Simulation summary

Crystal & Symmetry & measured & Method & Bulk modulus B$_{0}$ [GPa] \\
\hline
cobalt orthosilicate & #62 & bulk modulus = 150.2 GPa (olivine) & r2SCAN+rVV10 & 157 \\